DFT results

Calculations on the reaction Co(CO)3(NO) → Co(CO)3* + NO* at a full inhibitor layer of (dimethylamino)trimethylsilane (bound by SiMe3(NMe2) → SiC5H14N* + ½ H2; 1.9 per nm²) on bare (0001) face of ruthenium (1.57 nm² cell) with optB88-vdW//r²SCAN+rVV10 (remark: not checked against measurements; from a constrained structure, not a true saddle; the inhibitors move aside, over an unknown barrier; the top may be a constrained point on the way into the layer) yield a transition-state energy (relative to the separated reactants) of 0.18 eV and a shift of the transition-state energy by the inhibitor (inhibited less uninhibited surface, each at its best site) of 3.09 eV.
With rev-vdW-DF2//r²SCAN+rVV10, we obtain for the reaction Ru(tmm)(CO)3 → Ru(tmm)(CO)2* + CO* (Ru(tmm)(CO)3 = tricarbonyl(trimethylenemethane)ruthenium) at a full inhibitor layer of 1,3-dimethylimidazol-2-ylidene (bound by IMe → C5H7N2* + ½ H2; 3.4 per nm²) on bare TiN(100) slab (1.78 nm² cell) (remark: not checked against measurements; an unconfirmed saddle; its electronic state is in doubt) a transition-state energy (relative to the separated reactants) of 0.68 eV, an activation barrier (from the adsorbed state) of 1.27 eV and a shift of the transition-state energy by the inhibitor (inhibited less uninhibited surface, each at its best site) of 0.98 eV.
With rev-vdW-DF2//r²SCAN+rVV10, we obtain for the reaction HfCp(NMe2)3 → C11H22HfN3* + H* (by C-H scission; HfCp(NMe2)3 = (cyclopentadienyl)tris(dimethylamido)hafnium) at a full inhibitor layer of butanoic acid (bound by nPrCOOH → C4H7O2* + ½ H2; 6.1 per nm²), less one molecule per cell, on bare Cu(111) (1.48 nm² cell) (remark: not checked against measurements; a higher saddle may lie on the way; an unconfirmed saddle; the inhibitors move aside, over an unknown barrier) a transition-state energy (relative to the separated reactants) of 2.60 eV, an activation barrier (from the adsorbed state) of 3.12 eV and a shift of the transition-state energy by the inhibitor (inhibited less uninhibited surface, each at its best site) of 2.94 eV.
With HSE06-D3(BJ)//r²SCAN+rVV10, we obtain for the reaction [C7H5O2]* + Hf(NMe2)4 → NMe2* + [C7H5O2]Hf(NMe2)3* (Hf(NMe2)4 = tetrakis(dimethylamido)hafnium) at a full inhibitor layer of benzoic acid (bound by PhCOOH + OH* → C7H5O2* + H2O; 5.0 per nm²), less one molecule per cell, on a-HfO2 with an OH site density of 6.7 sites/nm² (1.19 nm² cell) (remark: not checked against measurements; from a constrained structure, not a true saddle; one patch of a glass that a learned potential made) a transition-state energy (relative to the separated reactants) of 3.11 eV and an activation barrier (from the adsorbed state) of 3.91 eV.
Calculations on the reaction Mo(CO)2(NO)* + H2 → Mo(CO)(NO)(H2)* + CO on amorphous WO3 with 4.1 OH per nm² (a model of tungsten's native oxide), carrying the product of O-H* + Mo(MeCp)(CO)2(NO) → O-Mo(CO)2(NO)* + MeCpH (1.46 nm² cell) with rev-vdW-DF2//r²SCAN+rVV10 (remark: not checked against measurements; an approximate top, which may be no true saddle; one patch of a glass that a learned potential made; the precursor's own reaction is doubtful) yield a transition-state energy (relative to the separated reactants) of 1.10 eV.
Calculations on the reaction [C2H3O2]* + CoCp(CO)2 → [C2H3O2]Co(C5H5)(CO)* + CO (CoCp(CO)2 = dicarbonyl(cyclopentadienyl)cobalt) at a full inhibitor layer of acetic acid (bound by AcOH + OH* → C2H3O2* + H2O; 0.7 per nm²) on methylated amorphous SiO2 with 2.8 Si-CH3/nm² and 1.4 OH/nm² (model of SiOCH) (1.45 nm² cell) with HSE06-D3(BJ)//r²SCAN+rVV10 (remark: not checked against measurements; its electronic state is in doubt; one patch of a glass that a learned potential made; the slab may have a lower form) yield a transition-state energy (relative to the separated reactants) of 1.17 eV and an activation barrier (from the adsorbed state) of 1.94 eV.
With ωB97M-V//r²SCAN+rVV10, we obtain for the reaction C11H19O2* + H2O → Hthd + OH* at a full inhibitor layer of 2,2,6,6-tetramethyl-3,5-heptanedione (enol) (bound by Hthd + NH2* → C11H19O2* + NH3; 1.7 per nm²) on amorphous Si3N4 with 4.3 NH2 and 4.3 NH per nm² (1.16 nm² cell) (remark: r2SCAN+rVV10 missed its lab check on layers' densities and losses; its edge-sharing tetrahedra may be unusually reactive; one patch of a glass that a learned potential made; the slab has a lower form) a transition-state energy (relative to the separated reactants) of 0.85 eV and a reaction energy (from the separated reactants to the separated products) of 0.35 eV.
Calculations on the reaction O-H* + Ru(dmbd)(CO)3 → O-Ru(CO)3(dmbd·H)* (Ru(dmbd)(CO)3 = tricarbonyl(2,3-dimethylbutadiene)ruthenium) on hydroxylated wurtzite ZnO(0001) (5.6 bridging OH/nm²) (1.08 nm² cell) with r²SCAN+rVV10 (remark: this method missed its lab check on barriers; a lower path may exist; the polar slab has an unscreened field) yield a transition-state energy (relative to the separated reactants) of 0.83 eV.